DFT results

[r2SCAN molecular dynamics] α-cristobalite SiO2(101) with 2.4 OSiMe3 and 2.4 OH per nm², one impact of a neutral 50 eV Ar atom, incident along the normal, on a line that passes 1.79 Å from H 0.4 Å above the top and 1.19 Å from H 0.1 Å below the top, slab at 0 K, depths below the host's highest atom, negative above it (remark: one trajectory, not a mean): kinetic energy of the projectile (at 26.5 fs) = 44.42 eV, kinetic energy of the projectile (at 30.9 fs) = 43.90 eV, kinetic energy of the projectile (at 43.6 fs) = 14.28 eV, kinetic energy of the projectile (at 50.5 fs) = 4.53 eV, kinetic energy of the projectile (at 138.5 fs) = 0.53 eV, kinetic energy of the projectile (at 260.4 fs) = 0.14 eV